Calculated properties

Calculations on CoSbS in P2₁/c, monoclinic with r2SCAN yield an average nearest-neighbor distance at the 4-coordinate Sb site of 2.520 angstrom.

With PBEsol, we obtain for CdC₂N₂S₂ in C2/c, monoclinic an enthalpy of formation of 0.14 eV/atom. Measurements on CdC2N2S2 (phase not stated) find a formation enthalpy of 12.43 kcal/mol (298 K).